[transition-state theory on HSE06-D3(BJ)//r²SCAN+rVV10] amorphous HfO2 with 6.7 OH per nm², carrying the product of O-H* + RuCpEt(CO)2 → O-RuEt(CO)2* + CpH, reaction RuEt(CO)2* + H2 → RuH(CO)2* + C2H6, 1.19 nm² surface unit cell, gas-phase pressure of 10 Pa (remark: not checked against measurements; one patch of a glass that a learned potential made; the precursor's own reaction is doubtful): log₁₀ of the net reaction rate per surface site (s⁻¹) at 150 °C, side reactions ignored = -1.6, log₁₀ of the net reaction rate per surface site (s⁻¹) at 250 °C, side reactions ignored = -0.7, log₁₀ of the net reaction rate per surface site (s⁻¹) at 350 °C, side reactions ignored = -0.1, log₁₀ of the net reaction rate per surface site (s⁻¹) at 450 °C, side reactions ignored = 0.3
[optB88-vdW//r²SCAN+rVV10] bare W(110), reaction [C6H6N]* + WOCl4 → Cl* + [C6H6N]WOCl3* at a full inhibitor layer of aniline (bound by aniline → C6H6N* + ½ H2; 2.7 per nm²), 1.48 nm² cell (remark: not checked against measurements): E(adsorbed products) − E(separated reactants) = -1.45 eV
[transition-state theory on rev-vdW-DF2//r²SCAN+rVV10] clean Ru(0001), reaction [C4H9S]* + Hf(MeCp)2Me2 → Me* + [C4H9S]Hf(MeCp)2Me (Hf(MeCp)2Me2 = dimethylbis(methylcyclopentadienyl)hafnium) at a full inhibitor layer of butanethiol (bound by BuSH → C4H9S* + ½ H2; 5.7 per nm²), less one molecule per cell,, 1.57 nm² surface unit cell, gas-phase pressure of 10 Pa (remark: not checked against measurements; from a constrained structure, not a true saddle; the final products' energy is unknown; with estimated vibrations): log₁₀ of the net reaction rate per surface site (s⁻¹) at 150 °C, side reactions ignored = -50.4, log₁₀ of the net reaction rate per surface site (s⁻¹) at 250 °C, side reactions ignored = -41.3, log₁₀ of the net reaction rate per surface site (s⁻¹) at 350 °C, side reactions ignored = -35.1
[r²SCAN+rVV10] clean Cu(111), reaction HfCl4 → HfCl3* + Cl* at a full inhibitor layer of 1,2-ethanedithiol (bound by ethanedithiol → C2H5S2* + ½ H2; 6.1 per nm²), less one molecule per cell,, cell footprint 1.48 nm² (remark: not checked against measurements; a surface atom is drawn up, over an unknown barrier; an unconfirmed saddle; the reference layer relaxed to a lower form): apparent activation energy relative to the separated reactants = 0.73 eV, transition-state energy relative to the adsorbed state = 1.98 eV, transition-state destabilization by the inhibitor (positive if raised), inhibited minus uninhibited surface at their respective best sites = 1.84 eV
[r²SCAN+rVV10] clean Mo(110), reaction C5H15N2Si* → CH3* + C4H12N2Si* at a full inhibitor layer of tris(dimethylamino)(methyl)silane (bound by SiMe(NMe2)3 → SiC5H15N2* + C2H6N*; 1.3 per nm²), cell footprint 1.54 nm² (remark: this method missed its lab check on layers' densities and losses; the products may lie far above their lowest places): E_rxn, adsorbed final state = 0.32 eV
[rev-vdW-DF2//r²SCAN+rVV10] hydroxylated hexagonal La2O3(0001), with 10.0 OH per nm², reaction [C4H9S]* + Ru(EtCp)2 → EtCp* + [C4H9S]Ru(EtCp) (Ru(EtCp)2 = bis(ethylcyclopentadienyl)ruthenium) at a full inhibitor layer of butanethiol (bound by BuSH + OH* → C4H9S* + H2O; 5.8 per nm²), 1.20 nm² cell (remark: not checked against measurements; crowded by its periodic images; from a constrained structure, not a true saddle; the slab has a lower form; the surface has many forms, and lower ones may exist): transition-state energy relative to the adsorbed state = 10.88 eV
[r²SCAN+rVV10] amorphous SiO2 film surface with an areal OH density of 4.1/nm², (cyclopentadienyl)tris(dimethylamido)zirconium adsorbed on a full inhibitor layer of (dimethylamino)trimethylsilane (bound by SiMe3(NMe2) + H* → SiC3H9* + C2H7N; 2.8 per nm²), less one molecule per cell,, cell footprint 1.45 nm² (remark: not checked against measurements; one patch of a glass that a learned potential made; the slab has a lower form): adsorption energy for molecular (undissociated) adsorption, negative if favorable = -0.74 eV
[transition-state theory on r²SCAN+rVV10] TiN(111), with a full layer of O in the places of the next N, and H on one O in three, reaction O-H* + Hf(MeCp)2Me2 → O-Hf(MeCp)Me2* + MeCpH (Hf(MeCp)2Me2 = dimethylbis(methylcyclopentadienyl)hafnium), 1.62 nm² cell, gas at 10 Pa (remark: this method missed its lab check on sticking probabilities; a higher saddle may lie on the way; an unconfirmed saddle; with estimated vibrations): log₁₀ of the net reaction rate per surface site (s⁻¹) at 150 °C, side reactions ignored = -8.9, log₁₀ of the net reaction rate per surface site (s⁻¹) at 250 °C, side reactions ignored = -7.5, log₁₀ of the net reaction rate per surface site (s⁻¹) at 350 °C, side reactions ignored = -6.5, log₁₀ of the net reaction rate per surface site (s⁻¹) at 450 °C, side reactions ignored = -5.8